Relaxed structures from a DFT study of these cases:
- the reaction Ga(acnac)2* + F* + Hacnac(g) → Ga(acnac)3* + HF(g) (acnac = 4-iminopent-2-en-2-olate) at a top Ga atom (originally bonded to 5 F) on GaF3(01-12) at its fivefold site
- the reaction Ga(acnac)3* → Ga vacancy + Ga(acnac)3(g) (acnac = 4-iminopent-2-en-2-olate) at a top Ga atom (originally bonded to 5 F) on GaF3(01-12) at its fivefold site
- the reaction Ga* + 3 F* → Ga vacancy + GaF3(g) at a top Ga atom (originally bonded to 5 F) on GaF3(01-12) at its fivefold site
- the reaction Ga* + 3 F* + 3 Hacnac(g) → Ga vacancy + Ga(acnac)3(g) + 3 HF(g) (acnac = 4-iminopent-2-en-2-olate) at a top Ga atom (originally bonded to 5 F) on GaF3(01-12) at its fivefold site
- the vacancy left by removing a top Ga atom (originally bonded to 5 F) and 3 F on GaF3(01-12) at its fivefold site
- the etch reaction GaF3(s) + 3 Hacnac(g) → Ga(acnac)3(g) + 3 HF(g) (acnac = 4-iminopent-2-en-2-olate) of bulk GaF3 (R-3c)
- a top Ga atom (originally bonded to 5 F) carrying 2 acnac (the surface has 2 F fewer; acnac = 4-iminopent-2-en-2-olate) on GaF3(01-12) at its fivefold site
- a top Ga atom (originally bonded to 5 F) carrying 3 acnac (the surface has 3 F fewer; acnac = 4-iminopent-2-en-2-olate) on GaF3(01-12) at its fivefold site

They can include metastable forms and reference structures, such as a clean host or a free molecule. Learned potentials proposed many of the starting structures, and made any amorphous part.

A slab (C15F141Ga48H24N3O3), relaxed in r2SCAN+rVV10 with the first 56 atoms held:
234
Lattice="14.2072 0 0 0.9766 14.1736 0 0 0 30" pbc="T T F"
F 6.819 0.623 6
F 13.922 0.623 6
F 3.511 4.167 6.001
F 10.614 4.166 6
F 7.306 7.71 6
F 14.411 7.71 6
F 3.999 11.253 6
F 11.103 11.253 6
F 2.131 0.551 7.268
F 9.235 0.551 7.268
F 4.355 1.89 7.332
F 11.459 1.89 7.331
F 5.927 4.095 7.269
F 13.031 4.095 7.268
F 1.047 5.433 7.332
F 8.151 5.433 7.331
F 2.62 7.638 7.269
F 9.723 7.638 7.268
F 4.843 8.977 7.332
F 11.947 8.977 7.331
F 6.415 11.182 7.269
F 13.519 11.181 7.269
F 1.536 12.52 7.332
F 8.639 12.52 7.331
Ga 0.254 0.226 7.605
Ga 7.357 0.226 7.605
Ga 4.05 3.77 7.606
Ga 11.153 3.77 7.605
Ga 0.742 7.313 7.606
Ga 7.846 7.313 7.605
Ga 4.538 10.857 7.606
Ga 11.642 10.857 7.605
Ga 3.792 0.278 8.02
Ga 10.896 0.278 8.02
Ga 0.484 3.821 8.02
Ga 7.588 3.821 8.02
Ga 4.28 7.365 8.02
Ga 11.384 7.365 8.02
Ga 0.973 10.908 8.02
Ga 8.076 10.908 8.02
F 7.137 2.047 8.249
F 14.241 2.047 8.249
F 2.252 3.317 8.225
F 9.355 3.317 8.225
F 3.829 5.591 8.25
F 10.933 5.591 8.249
F 6.048 6.86 8.226
F 13.151 6.86 8.225
F 7.626 9.134 8.249
F 14.729 9.134 8.25
F 2.74 10.403 8.226
F 9.844 10.403 8.225
F 4.318 12.678 8.249
F 11.421 12.678 8.249
F 6.536 13.947 8.225
F 13.639 13.947 8.225
F 1.309 6.965 9.43
F 4.571 3.462 9.461
F 11.638 3.497 9.518
F 8.332 7.035 9.518
F 5.058 10.524 9.461
F 12.169 10.521 9.457
F 1.746 14.065 9.451
F 8.85 14.063 9.452
F 3.405 0.889 9.7
F 10.505 0.884 9.699
F 7.233 4.438 9.702
F 14.343 4.444 9.713
F 11.09 7.945 9.735
F 3.88 7.971 9.711
F 14.79 11.446 9.722
F 7.684 11.494 9.707
F 5.753 0.888 10.834
F 12.855 0.901 10.834
F 1.032 2.236 10.819
F 8.11 2.237 10.836
F 2.461 4.463 10.841
F 2.933 11.493 10.799
F 10.037 11.494 10.823
F 5.281 12.883 10.847
F 12.384 12.869 10.838
F 9.583 4.447 10.949
F 4.778 5.82 10.893
F 8.586 9.315 10.942
F 11.952 5.779 10.963
F 6.247 7.984 10.983
F 13.436 7.99 10.995
F 1.442 9.271 11.112
Ga 0.456 0.492 11.196
Ga 7.558 0.47 11.197
Ga 4.256 4.015 11.214
Ga 0.993 7.466 11.155
Ga 4.737 11.116 11.205
Ga 11.841 11.097 11.197
Ga 11.379 4.006 11.349
Ga 8.069 7.54 11.331
Ga 4.01 0.48 11.469
Ga 11.117 0.467 11.46
Ga 0.734 3.996 11.486
Ga 7.823 4.005 11.464
Ga 11.636 7.544 11.53
Ga 4.485 7.587 11.475
Ga 1.192 11.145 11.495
Ga 8.293 11.106 11.473
F 2.202 0.046 11.81
F 9.301 0.037 11.801
F 3.713 2.307 11.824
F 13.153 3.548 11.809
F 6.002 3.587 11.785
F 7.494 5.819 11.844
F 9.844 7.107 11.844
F 4.19 9.407 11.833
F 11.342 9.382 11.838
F 6.479 10.697 11.83
F 13.587 10.715 11.849
F 7.995 12.937 11.816
F 15.073 12.971 11.783
F 10.812 2.27 11.852
F 0.431 5.859 11.867
F 2.665 7.18 11.891
F 0.077 1.091 12.973
F 7.165 1.101 12.96
F 3.897 4.645 12.972
F 11.433 11.745 12.95
F 4.396 11.767 12.971
F 7.781 8.085 13.132
F 4.559 0.137 13.216
F 11.648 0.063 13.205
F 1.29 3.565 13.177
F 8.32 3.583 13.201
F 11.124 4.539 13.153
F 12.309 7.278 13.249
F 8.845 10.822 13.218
F 1.864 10.985 13.176
F 4.837 7.258 13.295
F 2.472 1.041 14.415
F 9.544 1.02 14.376
F 11.934 2.364 14.417
F 6.242 4.573 14.38
F 13.427 4.605 14.444
F 1.713 5.866 14.354
F 8.645 5.917 14.354
F 10.182 8.206 14.354
F 13.846 11.787 14.37
F 4.87 2.438 14.453
F 5.278 9.532 14.458
F 12.465 9.579 14.549
F 6.728 11.681 14.515
F 9.109 13.086 14.488
Ga 7.746 0.718 14.646
Ga 12.078 11.377 14.612
F 2 13.124 14.642
Ga 0.653 0.758 14.675
Ga 4.445 4.246 14.666
Ga 4.92 11.356 14.671
Ga 8.431 7.716 14.905
Ga 11.34 0.68 15.03
Ga 11.675 4.149 14.991
Ga 8.066 4.231 15.006
Ga 1.027 4.361 15.019
F 1.036 9.532 15.028
Ga 4.253 0.711 15.071
Ga 4.911 7.73 15.103
Ga 11.896 7.782 15.071
Ga 1.408 11.275 15.087
Ga 8.55 11.321 15.074
F 8.054 9.532 15.329
F 10.437 10.88 15.343
F 6.112 0.255 15.369
F 13.201 0.308 15.398
F 0.547 2.435 15.406
F 7.597 2.368 15.441
F 2.879 3.733 15.426
F 9.852 3.747 15.358
F 11.325 5.995 15.373
F 6.634 7.292 15.396
F 3.32 10.944 15.437
F 4.788 13.043 15.426
F 11.87 13.007 15.437
F 4.342 5.928 15.468
O 13.647 7.375 15.73
H 1.887 7.189 16.145
F 4.159 8.374 16.521
F 7.563 4.755 16.618
F 8.93 7.431 16.611
C 14.234 8.066 16.617
F 10.872 1.139 16.662
F 3.915 1.248 16.702
F 0.984 11.754 16.736
F 8.345 11.837 16.74
O 12.231 3.951 16.762
F 0.78 4.725 16.757
C 1.419 7.724 16.964
N 11.377 8.238 16.952
H 10.399 8.53 16.994
H 1.977 8.617 17.228
C 13.576 9.106 17.374
H 13.2 1.474 17.461
C 12.235 9.211 17.519
H 9.031 5.707 17.729
H 10.832 10.81 17.7
H 13.675 5.479 17.757
H 1.403 7.064 17.835
C 12.137 3.264 17.86
H 14.216 9.83 17.858
H 14.205 2.823 17.971
N 9.942 5.336 17.988
Ga 11.363 6.566 18.049
C 13.254 2.318 18.15
H 8.33 2.786 18.313
C 11.585 10.294 18.304
N 13.123 6.001 18.445
C 9.928 4.151 18.561
H 12.317 11.016 18.661
C 11.094 3.379 18.759
C 8.628 3.57 19.014
H 1.203 5.033 18.959
H 7.833 4.309 19.06
H 13.206 1.938 19.169
H 11.048 9.858 19.151
H 11.052 2.622 19.53
C 13.663 6.092 19.642
O 11.016 7.41 19.713
C 0.778 5.428 19.879
H 8.765 3.095 19.987
H 1.477 6.127 20.341
H 0.637 4.605 20.584
C 13.062 6.761 20.731
C 11.822 7.371 20.727
H 13.623 6.783 21.654
H 11.122 9.111 21.722
C 11.301 8.057 21.948
H 10.336 7.626 22.219
H 11.986 7.982 22.789

A slab (C15F141Ga48H24N3O3), relaxed in r2SCAN+rVV10 with the first 56 atoms held:
234
Lattice="14.2072 0 0 0.9766 14.1736 0 0 0 30" pbc="T T F"
F 6.819 0.623 6
F 13.922 0.623 6
F 3.511 4.167 6.001
F 10.614 4.166 6
F 7.306 7.71 6
F 14.411 7.71 6
F 3.999 11.253 6
F 11.103 11.253 6
F 2.131 0.551 7.268
F 9.235 0.551 7.268
F 4.355 1.89 7.332
F 11.459 1.89 7.331
F 5.927 4.095 7.269
F 13.031 4.095 7.268
F 1.047 5.433 7.332
F 8.151 5.433 7.331
F 2.62 7.638 7.269
F 9.723 7.638 7.268
F 4.843 8.977 7.332
F 11.947 8.977 7.331
F 6.415 11.182 7.269
F 13.519 11.181 7.269
F 1.536 12.52 7.332
F 8.639 12.52 7.331
Ga 0.254 0.226 7.605
Ga 7.357 0.226 7.605
Ga 4.05 3.77 7.606
Ga 11.153 3.77 7.605
Ga 0.742 7.313 7.606
Ga 7.846 7.313 7.605
Ga 4.538 10.857 7.606
Ga 11.642 10.857 7.605
Ga 3.792 0.278 8.02
Ga 10.896 0.278 8.02
Ga 0.484 3.821 8.02
Ga 7.588 3.821 8.02
Ga 4.28 7.365 8.02
Ga 11.384 7.365 8.02
Ga 0.973 10.908 8.02
Ga 8.076 10.908 8.02
F 7.137 2.047 8.249
F 14.241 2.047 8.249
F 2.252 3.317 8.225
F 9.355 3.317 8.225
F 3.829 5.591 8.25
F 10.933 5.591 8.249
F 6.048 6.86 8.226
F 13.151 6.86 8.225
F 7.626 9.134 8.249
F 14.729 9.134 8.25
F 2.74 10.403 8.226
F 9.844 10.403 8.225
F 4.318 12.678 8.249
F 11.421 12.678 8.249
F 6.536 13.947 8.225
F 13.639 13.947 8.225
F 1.332 6.957 9.418
F 1.764 14.074 9.441
F 4.565 3.459 9.46
F 11.639 3.494 9.513
F 8.327 7.034 9.518
F 5.039 10.532 9.481
F 12.147 10.543 9.47
F 8.845 14.054 9.452
F 3.418 0.886 9.705
F 10.493 0.89 9.692
F 7.223 4.444 9.696
F 14.338 4.462 9.707
F 11.077 7.944 9.723
F 3.896 7.961 9.722
F 14.831 11.428 9.733
F 7.688 11.473 9.719
F 5.752 0.874 10.844
F 12.861 0.902 10.806
F 8.1 2.227 10.82
F 1.042 2.265 10.79
F 2.461 4.475 10.836
F 12.391 12.873 10.841
F 9.576 4.447 10.935
F 4.789 5.811 10.9
F 11.949 5.77 10.921
F 2.926 11.461 10.918
F 10.032 11.509 10.867
F 5.264 12.873 10.878
F 6.259 7.98 11.005
F 13.446 7.985 10.964
F 8.588 9.306 10.957
Ga 1.005 7.465 11.132
F 1.47 9.257 11.124
Ga 0.461 0.513 11.175
Ga 7.561 0.457 11.197
Ga 4.251 4.013 11.213
Ga 4.751 11.098 11.239
Ga 11.834 11.103 11.237
Ga 11.371 4.015 11.345
Ga 8.08 7.529 11.338
Ga 11.117 0.474 11.44
Ga 7.818 3.995 11.447
Ga 4.015 0.482 11.48
Ga 0.727 4.009 11.474
Ga 11.64 7.535 11.504
Ga 4.499 7.571 11.491
Ga 1.174 11.126 11.542
Ga 8.299 11.095 11.497
F 0.919 12.967 11.741
F 9.302 0.039 11.798
F 2.204 0.092 11.812
F 3.714 2.311 11.836
F 10.807 2.285 11.83
F 5.996 3.57 11.765
F 13.15 3.568 11.813
F 7.495 5.808 11.846
F 9.849 7.077 11.826
F 11.314 9.358 11.799
F 13.589 10.647 11.797
F 7.988 12.925 11.824
F 0.435 5.874 11.862
F 2.674 7.169 11.902
F 4.205 9.384 11.86
F 6.488 10.688 11.86
F 0.088 1.221 12.911
F 7.172 1.082 12.959
F 3.874 4.646 12.975
F 4.41 11.734 13.011
F 11.536 11.722 12.991
F 4.539 0.148 13.242
F 11.654 0.138 13.175
F 8.334 3.547 13.169
F 1.289 3.665 13.188
F 11.112 4.565 13.159
F 12.336 7.161 13.19
F 7.814 8.067 13.158
F 4.882 7.229 13.313
F 1.638 10.76 13.317
F 8.827 10.772 13.251
F 13.95 12.243 13.889
F 6.245 4.579 14.234
F 12.489 9.54 14.191
F 2.125 13.295 14.151
F 10.254 8.104 14.293
F 9.562 0.97 14.415
F 11.92 2.379 14.387
F 8.628 5.877 14.354
F 1.557 6.02 14.418
F 9.12 13.035 14.438
F 2.525 1.179 14.501
F 4.895 2.444 14.517
F 13.388 4.681 14.453
F 5.221 9.5 14.481
Ga 7.768 0.655 14.633
Ga 0.708 0.882 14.6
Ga 12.423 11.354 14.623
Ga 4.475 4.241 14.654
Ga 4.891 11.327 14.731
F 6.728 11.537 14.745
Ga 8.535 7.676 14.898
Ga 11.394 0.667 15.014
Ga 11.647 4.146 14.994
Ga 8.018 4.178 14.961
Ga 0.996 4.415 15.043
Ga 12.017 7.834 14.984
Ga 1.305 11.778 14.977
Ga 4.289 0.689 15.113
Ga 4.991 7.7 15.125
Ga 8.739 11.259 15.114
H 14.487 7.04 15.2
F 13.302 0.372 15.327
F 9.812 3.75 15.328
F 10.65 10.91 15.277
F 3.157 10.955 15.303
F 6.132 0.19 15.356
F 7.588 2.319 15.402
F 0.541 2.534 15.388
F 2.859 3.84 15.399
F 8.283 9.454 15.442
F 4.733 13.032 15.433
F 12.075 12.99 15.438
F 4.428 5.906 15.486
F 11.327 6.031 15.496
F 6.733 7.355 15.473
N 13.773 7.585 15.691
F 14.02 10.797 15.69
F 7.326 4.659 16.527
F 4.17 8.32 16.523
F 1.494 12.611 16.523
F 9.087 7.159 16.602
H 1.917 7.25 16.604
F 10.953 1.117 16.652
O 12.239 3.855 16.719
F 0.719 4.889 16.744
O 11.32 8.358 16.71
F 4.016 1.219 16.756
C 14.204 8.186 16.77
F 8.554 11.838 16.757
H 1.945 8.988 16.956
C 1.424 8.046 17.153
H 13.404 1.501 17.507
C 12.047 9.159 17.515
H 13.108 5.657 17.647
Ga 10.669 6.556 17.639
C 13.394 9.035 17.588
H 10.976 10.98 17.623
H 8.66 5.116 17.7
C 12.182 3.202 17.843
N 9.647 4.951 17.887
H 14.285 2.952 17.975
C 13.382 2.371 18.165
N 12.448 6.15 18.245
H 1.518 7.864 18.225
H 8.522 2.187 18.287
H 13.925 9.67 18.286
C 11.268 10.16 18.287
C 9.857 3.814 18.502
H 10.337 9.724 18.648
C 11.125 3.228 18.723
C 8.665 3.031 18.967
H 7.755 3.627 18.978
H 0.566 5.492 19.013
H 11.851 10.567 19.111
H 13.363 2.023 19.196
O 10.111 7.459 19.201
H 11.173 2.494 19.517
C 12.84 6.312 19.485
C 14.179 5.773 19.883
H 8.851 2.611 19.956
C 10.793 7.479 20.304
H 14.028 4.882 20.499
H 0.516 6.495 20.492
C 12.058 6.95 20.476
H 9.877 9.195 21.152
C 10.091 8.161 21.434
H 12.498 7.032 21.46
H 9.127 7.677 21.605
H 10.675 8.15 22.351
